{"formula": "Mg2SSe", "sg": "R-3m", "case": "(11-20) surface, 9.4 Å film", "xc": "DFT (LDA)", "VBM depth below vacuum [eV]": 4.81}
{"formula": "RhK2F6", "case": "(10-10) surface slab, about 10 Å thick", "xc": "DFT-r2SCAN", "VBM depth below vacuum [eV]": 5.74}
{"formula": "MoSeTe", "sg": "P6_3mc, #186", "case": "2D sheet, 3 layers", "xc": "DFT-r2SCAN", "remark": "doubtful", "VBM depth below vacuum [eV]": 5.72}
{"formula": "Cs2PtCl3I3", "sg": "R3m", "case": "(11-20) surface, 4.0 Å film", "xc": "DFT-PBEsol", "VBM depth below vacuum [eV]": 5.61}